* Y3Cd4Al2 (space group C2/m): HSE calculated E_gap 0.00 eV
* Ti2Pd3Au4 (space group C2/m): HSE calculated E_gap 0.00 eV
* Cu4CdSi2S7 (space group C2): GGA-PBEsol calculated E_gap 1.15 eV
* Co2NiAl5 (space group R-3m): PBEsol+DMFT calculated E_gap 0.00 eV
* NbMo8 (space group I4/mmm): HSEsol calculated E_gap 0.00 eV
* TiFe6Ge4Si2 (space group P6/mmm), +3% uniaxial strain along [1-100], other dimensions held: HSEsol calculated E_gap 0.00 eV
* Bi2SbTe3 (space group P-3m1), -1.5% uniaxial strain along [0001]: HSEsol calculated E_gap 0.00 eV
* Co2Cu2In2BiSb (space group P1), P1 order with 50% unlike pairs: r²SCAN calculated E_gap 0.00 eV
* ordered In0.75Ga0.25Te0.25S0.75 (space group Pm): MS-PBEl calculated E_gap 1.28 eV
* CdH12TeO9 (space group R3): DD-RSH-CAM calculated E_gap 7.58 eV
* A15 Nb3Sn (space group Pm-3n): OFR2 calculated E_gap 0.00 eV; vs experimental value: band gap = 0 eV (A15, a metal, no gap)
* BiSe2 (space group C2/m), -3.6% uniaxial strain along [010], other dimensions held: HSE06+D3 calculated E_gap 1.23 eV